- CuSn2 [Fm-3m]: vdW-DF-cx (remark: doubtful) density of electronic states g(E) within roughly 0.2 eV on either side of the Fermi level 0.505 states/eV per atom, average vF 10.76 10⁵ m/s
- weberite-type La3TaO7 [Cmcm], -3% uniaxial strain along [010], other dimensions held: r²SCAN softest optical mode frequency at q = 0 (negative if unstable) 58.02 cm^-1, direction-averaged optical dielectric constant 4.528, n∞ (orientational average) 2.128
- TaNbSi2C4 [P3m1]: PBEsol (remark: doubtful: the average over energy may be far from the value at the Fermi level itself, and can even change the other way) density of electronic states g(E) within roughly 0.2 eV on either side of the Fermi level 0.317 states/eV per atom
- SnSbAsO6 [P312]: MACE-MPA-0 (machine-learned potential) modulus of rigidity (Hill average) 41.04 GPa, E_Hill 109.2 GPa, elastic constant C11 227.1 GPa, elastic constant C12 114.3 GPa, elastic constant C13 59.30 GPa, elastic constant C33 120.5 GPa